Calculated properties

When interstitial H (charge +1; 4.8 Å into the amorphous SiO2 from the interface; nearest its centre are H at 0.0 Å, O at 1.0 Å and O at 1.4 Å) in a stack of SiO₂/strained-Si₀.₇₅Ge₀.₂₅(001) (in-plane lattice constant of Si) is calculated with PBEsol on HSE06 geometries (remark: atoms' shifts narrowly missed their lab check; one small model of the interface; the alloy is an ordered stand-in), the initial-state contribution to the defect-induced O 1s binding-energy shift of an atom 3.3 Å from the defect's center is 1.06 eV and the mean defect-induced chemical shift of the oxygen 1s binding energy (initial state, 3 atoms at 3.4 Å from the defect centre) is 0.93 eV.
We ran PBEsol on HSE06 geometries on an N vacancy with added Cl (charge 0; 1.9 Å into the amorphous SiO2 from the interface; nearest its centre are Cl at 0.0 Å, Si at 2.1 Å and Si at 2.2 Å) in a stack of SiO₂-covered Si₃N₄ (remark: atoms' shifts narrowly missed their lab check; one small model of the interface; atoms move off their sites) and found that its initial-state contribution to the defect-induced O 1s binding-energy shift of an atom 3.5 Å from the defect's center is 0.45 eV, its initial-state contribution to the defect-induced Si 2p binding-energy shift ΔEB of an individual atom 3.5 Å from the defect center (algebraically lower of 2 distinct shifts at that distance) is -0.28 eV, its defect-induced Si 2p core-level binding energy shift (initial-state approximation, single atom at 3.5 Å from the defect centre, higher-valued of 2 groups there) is 0.35 eV and its initial-state contribution to the defect-induced Si 2p binding-energy shift of an atom 3.6 Å from the defect's center is 0.39 eV.
We ran PBEsol on r²SCAN geometries on an O vacancy (2.2 Å into the amorphous Al2O3 from the electrode's outer plane; nearest its centre are Al at 1.6 Å, Al at 1.9 Å and Al at 2.0 Å) in a stack of amorphous Al₂O₃ film with TiN(001) top and bottom electrodes (remark: atoms' shifts narrowly missed their lab check; one small model of the interface; the stack has a lower, rebuilt form) and found that its initial-state contribution to the defect-induced O 1s binding-energy shift of an atom 2.7 Å from the defect's center is -0.12 eV, its initial-state contribution to the defect-induced N 1s binding-energy shift of an atom 2.7 Å from the defect's center is 0.12 eV, its initial-state contribution to the defect-induced N 1s binding-energy shift of an atom 2.8 Å from the defect's center is 0.11 eV, its initial-state contribution to the defect-induced O 1s binding-energy shift ΔEB of an individual atom 2.8 Å from the defect center (algebraically lower of 2 distinct shifts at that distance) is -0.10 eV, its defect-induced O 1s core-level binding energy shift (initial-state approximation, single atom at 2.8 Å from the defect centre, higher-valued of 2 groups there) is 0.04 eV and its initial-state contribution to the defect-induced O 1s binding-energy shift of an atom 3.0 Å from the defect's center is 0.02 eV.
When an O vacancy (charge 0; 0.1 Å into the amorphous HfO2 from the SiO2/HfO2 interface nearest the channel's upper face; nearest its centre are Si at 1.3 Å, O at 1.7 Å and Hf at 2.1 Å) in a stack of (001) silicon with HfO₂ over an interlayer of SiO₂ is calculated with PBEsol on HSE06 geometries (remark: atoms' shifts narrowly missed their lab check; one small model of the interface; includes a wider rearrangement of the stack; atoms move off their sites), the initial-state contribution to the defect-induced O 1s binding-energy shift of an atom 3.1 Å from the defect's center is -0.19 eV, the initial-state contribution to the defect-induced Si 2p binding-energy shift of an atom 3.3 Å from the defect's center is 0.34 eV, the initial-state contribution to the defect-induced O 1s binding-energy shift of an atom 3.3 Å from the defect's center is -0.43 eV, the initial-state contribution to the defect-induced O 1s binding-energy shift of an atom 3.5 Å from the defect's center is 0.01 eV and the initial-state contribution to the defect-induced Hf 4f binding-energy shift of an atom 3.5 Å from the defect's center is 0.47 eV.